When the band of the bend of SiH bonded to three Si (6 modes per cell) at the reacting site after the step Si-H* + SiCl4 → Si-SiCl3* + HCl on H-terminated Si(100)-(2×1) (one H per dimer atom) (1.2 nm² per periodic cell) is calculated with DFT (PBEsol) (remark: not checked against measurements; the product may have lower forms), the IR intensity per cell from the dynamic dipole normal to the surface is 0.6 km/mol. When the band of the bend of CH bonded to two C and Ru (mixed with the C-C stretch of CH bonded to two C and Ru; the highest in wavenumber of 5 such; 2 modes per cell) at the reacting site after the step O-H* + RuCp2 → O-Ru(C5H5)* + CpH on α-cristobalite SiO2(101) with 4.9 single silanols per nm² (1.6 nm² cell) is calculated with rev-vdW-DF2 (remark: not checked against measurements; the product may have lower forms), the IR intensity per cell from the dynamic dipole normal to the surface is 0.7 km/mol.